Calculated properties

Formula  Space group  System  Functional  V/N [Å3/atom]
cobalt nickel vanadium oxide (CoNi2V2O8)  #64  -  PBE+U  11
Ag2ZnAsSeS3  #8  Cm order with 67% unlike pairs  r2SCAN  23